[PBE0-D3(BJ)//ωB97X-D3(BJ)] intermediate in the gas-phase exchange of ligands between MoO₂F₂ and AlI₃ to give MoO₂FI and AlFI₂, singlet state, after bond formation but before bond cleavage (remark: not checked against measurements): H_rel (298 K, separated reactants as zero) = -95.0 kJ mol⁻¹
[RPBE + transition-state theory with r2SCAN vibrations] Al₃Li (space group Pm3̄m, no. 221), V_Al–V_Li complex (remark: the same calculation in r2SCAN missed its lab check on diffusion in compounds; its lowest form is 2 × Li vacancy plus Li on Al's site): log10 Dd (Dd in cm²/s, diffusivity of the defect itself, T = 300 °C) = -7.4